Computed values

## InF3 (space group R-3c)
r2SCAN shifted to the HSE06 gap results
refractive index at long wavelengths: 1.47
electronic permittivity: 2.15
refractive index at 589 nm: 1.48
birefringence at long wavelengths: 0.004
birefringence at 589 nm: 0.004
Abbe number: 73
measured: refractive index = 1.453 (at 589 nm, only one index listed)

## green phase BaDy2CuO5
HSE06 results
remark: 4f levels left out
theoretical band gap: 3.75 eV

## Ca2MgNiGa6 (space group P-3m1, no. 164)
r²SCAN results
unscreened plasma energy of free electrons: 4.75 eV
least unscreened plasma energy over polarisations: 4.04 eV
lowest plasmon: 13.04 eV
plasmonic quality −ε1/ε2 at 633 nm: 0.15
sunlight absorbed by an opaque piece: 37 %
daylight through a 10 nm film: 24 %

## Bi2Cu2O2TeS (space group P4mm, no. 99)
r²SCAN results
theoretical least direct gap: 0.48 eV
theoretical band gap with spin-orbit coupling: 0.05 eV

## IrPdGe2 (space group P21/m, no. 11)
r²SCAN results
electrons per atom (filled shells, Ir 5d): 8.1
band centre from the Fermi level (filled shells, Ir 5d): -3.26 eV
electrons per atom (filled shells, Pd 4d): 9.2
band centre from the Fermi level (filled shells, Pd 4d): -3.82 eV
electrons per atom (filled shells, Ge 4s): 1.4
band centre from the Fermi level (filled shells, Ge 4s): -9.18 eV

## TlAuI3 (space group C2/m, no. 12)
r2SCAN+rVV10 results
volume: 37.6 Å³/atom

## Sc4Ru2In5 (space group P2/m, no. 10), 99Ru Mössbauer spectrum
r²SCAN results
isomer shift against Ru metal (Ru): -0.08 mm/s
quadrupole coupling (Ru): -0.61 mm/s
field gradient Vzz (Ru): -7.86 ×10²¹ V/m²
field gradient's asymmetry (Ru): 0.59

## Ba2CuAu (space group Pmc21, no. 26)
r²SCAN results
energy of formation: -0.39 eV/atom

## Rb3Sc(OH)6 (space group R-3c, no. 167)
r²SCAN results
gap slope with pressure: 142 meV/GPa
theoretical gap slope with log volume: -3.66 eV
theoretical least direct gap slope with log volume: -3.66 eV
hydrostatic bulk modulus: 25.8 GPa

## CoPd2Pt (space group P4mm, no. 99)
r²SCAN results
resistivity times mean free path along worst axis: 11.5 ×10⁻¹⁶ Ω m²
spin polarisation of current: 17 %

## Hf8C4N (space group R-3m, no. 166)
r²SCAN results
interband ε2 (0.5 eV): 62
interband ε2 (0.75 eV): 49
interband ε2 (1 eV): 29
interband ε2 (1.25 eV): 19
interband ε2 (1.5 eV): 16
interband ε2 (2 eV): 15

## Rb3HfS3 (space group C2/m, no. 12)
r2SCAN+rVV10 results
energy of formation: -1.50 eV/atom

## TlCu2Br2Cl (space group Cmcm)
r2SCAN+rVV10 results
hole mass (along c): 2.3 m_e
hole mass (along a): 5.6 m_e
hole mass (along b): 16 m_e

## Heusler Co2MnSi
r²SCAN results
mean Bader charge (Co): -0.38 e
mean Bader charge (Mn): 0.62 e
mean Bader charge (Si): 0.14 e

## Ba2(CN2)Br2 (space group C2/m, no. 12)
r2SCAN+rVV10 results
volume: 26.2 Å³/atom

## PdAg4Au5 (space group P4/mmm, no. 123)
r²SCAN results
unscreened plasma energy of free electrons: 7.66 eV
least unscreened plasma energy over polarisations: 6.87 eV
plasmonic quality −ε1/ε2 at 633 nm: 1.6
sunlight absorbed by an opaque piece: 23 %
daylight through a 10 nm film: 45 %
width of hyperbolic range: 0.00 eV